Simulation summary

compound  theory  remark  κ_AF at 300 K [W/mK]  thermal diffusivity α at 300 K [mm²/s]
amorphous Zn42Sn37In21 oxide  r²SCAN+rVV10  a learned potential made the glass; this method failed its lab check; its conductivities tend to be low  0.801  0.310
amorphous Al51B49 oxide  r²SCAN+rVV10  a learned potential made the glass; this method failed its lab check; its conductivities tend to be low  0.923  0.440
glassy HfLaON (27.9 at.% Hf, 7.4 at.% La, 60.1 at.% O and 4.5 at.% N)  r²SCAN+rVV10  a learned potential made the glass; this method failed its lab check; its conductivities tend to be low  0.760  0.322
glassy ZrYON (32.1 at.% Zr, 4.4 at.% Y, 48.9 at.% O and 14.6 at.% N)  r²SCAN+rVV10  a learned potential made the glass; this method failed its lab check; its conductivities tend to be low  1.00  0.414